DFT results

tetragonal CuPtTi (I4mm) by r2SCAN => Cu NQCC (absolute value) 10.9 MHz, highest NQR transition frequency for Cu 5.46 MHz
Yb2Te4O11 (C2/c) by r2SCAN => effective density of states for holes at T = 300 K 9e+19 per cm³, energy separation to the next valence band of the same spin 0.06 eV, separation of the valence-band edges of the two spin channels 0.04 eV